Computed values

Compound; Space group; Case; Method; Result
Al2In2Li4Se3S5; P1, no. 1; -; PBEsol; mean electron mass 0.31 electron masses
C12H12Se4; C2/m; at 4.5 GPa; r2SCAN+D3(BJ); volume 9.7 Å³ per atom